Sc7AsS5 (001) (Cmcm), top layer half a layer of Sc, then S and Sc / DFT-r2SCAN / WF: 2.22 eV
lanthanum arsenide La3As2 (R-3m) / r2SCAN+rVV10 / V/N: 33.0 Å^3/atom
GeNbTe6 (C2/m) / r2SCAN+rVV10 / geometric thickness of one layer (without vdW radii): 4.64 Å / basal spacing of the crystal: 6.74 Å / distance of closest approach between atoms of different layers: 3.96 Å
Pb9O4Br10 (100) (P4/n), top layer Br, then Br and Pb, from the bulk band edges / r2SCAN+rVV10 / CBM depth below vacuum: 3.25 eV
antiperovskite Mn4N (Pm-3m), dilute Sc solute on Mn's site / DFT-r2SCAN (remark: with a chemical potential of -0.04 eV for the replaced atom) / enthalpy of dissolution of the solute from its elemental form: -0.81 eV
Sc-Pd-In compound ScPd2In4 (P4/mmm), (101) slab, top layer half a layer of Sc, then In / DFT-r2SCAN / E_surf: 1.07 J m⁻²
SrK2P4O12 (I-4), nitrogen on the oxygen site, 8g (0.05, 0.8, 0.57) / r2SCAN with HSE06 band edges / (+/0) level relative to the valence band maximum: 0.58 eV / (+/0) level's depth below the conduction band minimum: 7.07 eV / (0/−) level relative to the valence band maximum: 2.86 eV / (0/−) level's depth below the conduction band minimum: 4.78 eV
SrMo0.5Co0.5O3 (Pm-3m), random alloy / r2SCAN+U / alloy mixing energy E_mix: -176.8 meV/atom / solid-solution interaction parameter W: -3.536 eV per shared site / net spin magnetic moment per atom: 0.28 μ_B/atom / density ρ: 5.70 g/cc / (V − V_Vegard)/V_Vegard: 1.9 %
CdGeN2 (I-42d), interstitial hydrogen atom, at the allowed chemical potentials that minimize its formation energy / r2SCAN with HSE06 band edges / E_f(q = +1, E_F = E_VBM): -0.63 eV / E_f(q = 0, E_F = E_VBM): 1.38 eV
manganese vanadium telluride MnVTe4 (P2/m) / r2SCAN+rVV10 / nearest-neighbour Mn–Te distance: 2.68 Å / nearest-neighbour V–Te distance: 2.72 Å
Nb5N6 (P63/mcm), neutral N vacancy, N-rich / DFT-r2SCAN / defect formation energy: 2.67 eV
AgVP2O7 (P21/c), (10-1) surface, ending in O (out of PO) over O, P (out of PO), O, O, P, 3 O, AgV, AgV, 3 O, P, O, O and PO, from the bulk band edges / r2SCAN+U / CBM depth below vacuum: 5.18 eV